abstraction reaction W(CH3)6 + H → W(CH2)(CH3)5 + H2 in the gas phase / ωB97M-V//ωB97X-D3(BJ) (remark: this method missed its lab check on activation energies) / activation enthalpy ΔH‡ at 298 K for the doublet pathway from isolated reactants 21.6 kJ mol⁻¹
a free-standing (001) film of 6 cation layers cut from monoclinic (P21/c) HfO2, 2×1 cell, bare, doped with 2 Sc for Hf and 1 O vacancy per 53 Å² cell, dopants in the outermost cation layer / PBEsol on r2SCAN+rVV10 geometries (remark: the same calculation in r2SCAN+rVV10 missed its lab check) / Sc segregation energy relative to the central layer of the film, negative for favorable segregation -0.905 eV per Sc
*HCHO → *HCO + *H on Mo(110) predosed with iodine to 6.2 atoms nm⁻², 1.12 nm² cell / harmonic transition-state theory on RPBE//rev-vdW-DF2 / log₁₀ of the forward rate constant kf (s⁻¹) at 200 °C 10.5 / log₁₀ of the forward rate constant kf (s⁻¹) at 300 °C 10.9 / log₁₀ of the forward rate constant kf (s⁻¹) at 400 °C 11.3 / base-10 logarithm of the per-site reverse rate constant in s⁻¹ at 300 °C and unit coverages 5.3
BN (F-43m), C on B's site next to Mg on B's site, charge +1, spin 1/2, about Cs symmetry, nucleus: N with 3 B at 1.50 to 1.51 Å and 1 Mg at 1.83 Å, 3.02 Å from the atom with the most spin, mean of 2 alike / r2SCAN on HSE06 geometries / ¹⁴N nuclear quadrupole coupling constant -3.12 MHz / net spin within the atom's Voronoi cell 0.042 electrons
4H-SiC (P63mc), Ga on Si's site next to a vacancy of C, 4H polytype, charge 0, spin 1/2, on the hexagonal site of Si and the quasi-cubic site of C, about Cs symmetry, nucleus: C with 4 Si at 1.87 to 1.89 Å, 1.87 Å from the atom with the most spin, mean of 2 alike / DFT-HSE06 / isotropic HFCC for ¹³C 26.9 MHz / b(¹³C) (where A∥ = a + 2b) 3.53 MHz / net spin within the atom's Voronoi cell 0.041 electrons / Ns↑ − Ns↓ in the atom's PAW sphere 0.004 electrons / p-orbital spin population in the atom's PAW sphere 0.016 electrons
HfAl3 (I4/mmm, no. 139), free-standing (001) nanofilm (thickness 1.11 nm), D022 structure, 5 atomic layers, both faces Al-terminated / PBEsol on rescaled r2SCAN geometries (remark: this method missed its lab check on elements' work functions) / workfunction ϕ 4.31 eV
m-zirconium dioxide, complex of zirconium-site titanium and zirconium-site silicon, charge +1, spin 1/2, about C1 symmetry, nucleus: Si with 4 O at 1.64 to 1.68 Å, part of the defect, 2.83 Å from the atom with the most spin / DFT-HSE06 (remark: a lower, rearranged state exists) / net spin within the atom's Voronoi cell -0.005 electrons / Ns↑ − Ns↓ in the atom's PAW sphere -0.002 electrons / p-orbital spin population in the atom's PAW sphere -0.004 electrons / d-orbital spin population in the atom's PAW sphere 0.001 electrons
gas-phase dissociative ionization e⁻ + LaCl2(OEt) → LaCl2 + OEt⁺ (rearranged) + 2 e⁻ / CCSD(T)//ωB97X-D3(BJ) (remark: not checked against measurements) / thermochemical threshold Eth(0 K) 11.40 eV
(10-14) surface of MgCl2, ligand transfer Cl* + Si(CH3)3(NMe2) → NMe2* + SiCl(CH3)3, which hands NMe2 to a top Mg atom (originally bonded to 5 Cl), 1.56 nm² cell / ωB97M-V//r2SCAN+rVV10 (remark: r2SCAN+rVV10 missed its lab check on barriers) / intrinsic activation energy (relative to the adsorbed reactant) 2.41 eV / TS energy relative to separated reactants 1.23 eV / barrier for the reverse step, starting from the adsorbed products 0.19 eV
F_O in amorphous In-Ga oxide (In:Ga = 1:1), at an O site originally bonded to Ga at 1.82 Å, Ga at 2.01 Å, In at 2.16 Å, In at 2.20 Å / HISS (remark: a learned potential made the glass; not checked against measurements; one site in one model) / Fermi level, counted upwards from the conduction band minimum, at which the ion takes two electrons and parts into a neutral O vacancy and a distant ion (charge +1) 0.28 eV
diamond-cubic germanium, complex of a nitrogen substitutional and a gallium substitutional, at the measured lattice, charge 0, C3v symmetry, local vibrational mode: the highest of 2, 2-fold degenerate / DFT-r2SCAN / Δω_harm (¹⁴N → ¹⁵N at the defect N) -12.8 cm^-1
diffusion of the interstitial N along the coincidence interface of C54 TiSi2(001) with two sheets of graphene, matched at 1:4 surface cells, rotated by 0.1°, graphene strained by -2.8% and -3.4%, with a the shortest axis and c the longest / RPBE+D4 (remark: the same calculation in r2SCAN missed its lab check; an idealized interface) / migration barrier along [110] 1.61 eV / migration barrier in the plane, perpendicular to [110] 1.61 eV / minimum migration barrier over directions, relative to the bulk value 0.71 eV / migration barrier in the easiest direction minus the bulk's, plus the segregation energy -1.23 eV